Calculated properties

HISS gives PtCoF6(10-10) surface (space group R-3) (5.8 Å thin film) (remark: doubtful) a CBM depth below vacuum of 8.32 eV.

r2SCAN predicts that LaCO(010) surface (space group C2/m) (4.0 Å thin film) has a CBM depth below vacuum of 1.17 eV.